{"compound": "CsScTe2", "space_group": "No. 160", "method": "PBEsol", "hole effective mass (harmonic mean over directions) [mₑ]": 0.330, "Voigt–Reuss–Hill shear modulus [GPa]": 18.10, "isotropic Young's modulus in the Voigt–Reuss–Hill (VRH) scheme [GPa]": 45.64, "elastic stiffness c11 [GPa]": 50.83, "elastic stiffness c12 [GPa]": 19.72}
{"compound": "CaPdTe", "space_group": "I41md", "method": "r2SCAN", "ρ [g/cm^3]": 6.019, "average nearest-neighbour interatomic distance [Å]": 2.819, "lattice parameter a [Å]": 4.305, "c-axis lattice parameter [Å]": 16.32, "average nearest-neighbor distance at the 12-coordinate Ca site [Å]": 3.380}
{"compound": "BeTe", "space_group": "P42/mnm", "system": "at 1 GPa", "observed": "BeTe (F-43m) at ambient pressure: band gap = 2.8 eV (indirect)", "method": "HSE06", "calculated electronic band gap [eV]": 2.57}
{"compound": "ordered In0.5Al0.5Ag3", "space_group": "No. 187", "method": "PBEsol", "bulk resistivity at room temperature [μΩ·cm]": 6.3}
{"compound": "CoIrPt8", "space_group": "P4/m", "method": "r2SCAN", "average DOS within approximately ±0.4 eV of the Fermi level [states/eV per atom]": 1.127, "spin polarisation near the Fermi level [%]": -8.28, "frequency of the highest optical mode at Γ in the computed cell [cm⁻¹]": 194.5, "largest local spin magnetic moment μ_spin [Bohr magnetons]": 2.314, "enthalpy of mixing ΔH_mix from the I4/m end members CoPt4 and IrPt4 [meV/atom]": -11.87}
{"compound": "LaZnGa", "space_group": "No. 46", "method": "optB88-vdW", "average DOS within approximately ±0.2 eV of the Fermi level [states/eV per atom]": 0.477}
{"compound": "SrNiAuCd", "space_group": "No. 160", "system": "(11-20) biaxial strain, ε = +4.5%", "method": "HSE06", "remark": "without LO-TO splitting", "highest phonon wavenumber at q = 0 (without LO–TO splitting) [cm⁻¹]": 187}
{"compound": "YHfN2", "space_group": "No. 166", "method": "HSE06", "incompressibility [GPa]": 226}